DFT results

crystal  system  functional  remark  result
amorphous Al2O3 with 7.2 OH per nm²  reaction O-H* + AlMe2(OiPr) → O-AlMe2* + iPrOH (AlMe2(OiPr) = isopropoxodimethylaluminium) at a full inhibitor layer of bis(dimethylamino)dimethylsilane (bound by SiMe2(NMe2)2 + H* → SiC4H12N* + C2H7N; 1.8 per nm²), 1.11 nm² cell  ωB97M-V//r2SCAN+rVV10  not checked against measurements; one patch of a glass that a learned potential made; the slab has a lower form  ΔE‡ relative to the separated reactants -0.52 eV; energy barrier with respect to the adsorbed state 1.45 eV; ΔE‡ shift of the TS level by the inhibitor (inhibited − uninhibited, best site on each) 1.81 eV; reaction energy from the separated reactants to the adsorbed products -1.16 eV; overall reaction energy, separated reactants to separated products -0.65 eV
amorphous HfO$_2$ surface bearing 6.7 OH groups per nm²  reaction O-H* + Ru(tmm)(CO)3 → O-Ru(CO)3(tmm·H)* (Ru(tmm)(CO)3 = tricarbonyl(trimethylenemethane)ruthenium) at a full inhibitor layer of acetylacetone (enol) (bound by Hacac + OH* → C5H7O2* + H2O; 3.3 per nm²), 1.19 nm² periodic slab model  rev-vdW-DF2//r2SCAN+rVV10  not checked against measurements; a higher saddle may lie on the way; a surface atom is drawn up, over an unknown barrier; an unconfirmed saddle; one patch of a glass that a learned potential made  ΔE‡ relative to the separated reactants 2.31 eV; energy barrier with respect to the adsorbed state 2.78 eV; ΔE‡ shift of the TS level by the inhibitor (inhibited − uninhibited, best site on each) 1.78 eV
clean (111) facet of Cu  reaction RuCp2 → C10H9Ru* + H* (by C-H scission; RuCp2 = bis(cyclopentadienyl)ruthenium) at a full inhibitor layer of aniline (bound by aniline → C6H6N* + ½ H2; 5.4 per nm²), 1.48 nm² periodic slab model  rev-vdW-DF2//r2SCAN+rVV10  not checked against measurements; a surface atom is drawn up, over an unknown barrier; from a constrained structure, not a true saddle  ΔE‡ relative to the separated reactants 2.84 eV; energy barrier with respect to the adsorbed state 3.24 eV; ΔE‡ shift of the TS level by the inhibitor (inhibited − uninhibited, best site on each) 2.38 eV
clean (110) facet of W  reaction Hf(MeCp)2Me(OMe) → C14H19HfO* + H* (by C-H scission; Hf(MeCp)2Me(OMe) = methoxo(methyl)bis(methylcyclopentadienyl)hafnium) at a full inhibitor layer of acetic acid (bound by AcOH → C2H3O2* + ½ H2; 7.4 per nm²), 1.48 nm² periodic slab model  r2SCAN+rVV10  not checked against measurements; from a constrained structure, not a true saddle; the inhibitors move aside, over an unknown barrier  ΔE‡ relative to the separated reactants 4.16 eV; energy barrier with respect to the adsorbed state 4.81 eV; ΔE‡ shift of the TS level by the inhibitor (inhibited − uninhibited, best site on each) 7.10 eV